First-principles data

a near-interface Si vacancy, HfO$_{2}$/SiO$_{2}$ on (110) Si (0.6 Å into the Si from interface 4, the lower (110) face of Si against SiO2, at a site bonded to 1 O + 3 Si, Fermi level at the VBM of Si, against Si) was studied in HSE06 (remark: one site in one model; the defect moves or rebonds away from this site; includes a wider rearrangement of the stack; not converged with the cell's size; not checked against measurements), where its formation energy of the defect with charge q = -2 equals 5.62 eV.
Al on Ga's site next to Be on Ga's site in wurtzite GaN [P63mc] (net spin 1 μB at charge 0 and 0 μB at charge -1) was studied in HISS (remark: from an extrapolated curve; such barriers missed their lab check, and real ones can be far lower), where its electron capture barrier from Marcus theory (initial charge state 0) equals 0.69 eV, its classical activation energy for hole capture at charge -1, from the CC diagram equals 0.04 eV and its Marcus activation energy for hole capture by the defect in charge state -1 equals 0.02 eV.
Within LAK on r²SCAN geometries, bulk AlSb (F-43m) in which Si substitutes for 6.25% of the Sb (N_Si = 1.1×10²¹ cm⁻³) (periodic array of neutral dopants, at the undoped r2SCAN+rVV10 lattice, no spin-orbit coupling) (remark: the same calculation in HSE06 missed its lab check) is found to have an optical effective mass of the valence-band holes of 0.450 m₀ and a bare plasma frequency ω$_{p}$ of 1.81 eV.
Within LAK on r²SCAN geometries, a Zn atom (bonded to 4 O; 3.55 Å from the defect) at an O vacancy (charge 0; the missing O was bonded to 1 Ga and 2 Zn; nearest metals Zn at 1.6 Å, Zn at 1.6 Å, Ga at 1.6 Å, Zn at 3.3 Å and Zn at 3.4 Å) in a-GaZnO (Ga:Zn = 1:2) (remark: such values missed their lab check; a learned potential made the glass) is found to have a ⁶⁷Zn quadrupole coupling constant (C_Q) of -23.7 MHz.